Computed values

[r2SCAN meta-GGA] RaCa2La9Cu6N12 in Amm2, No. 38: ΔE_f = -1.0 eV/atom
[r²SCAN+U+rVV10] Cu(NO3)2 in Pbca, No. 61 (remark: the magnetic order is undecided): magnetic moment per atom = 0.0 Bohr magnetons per atom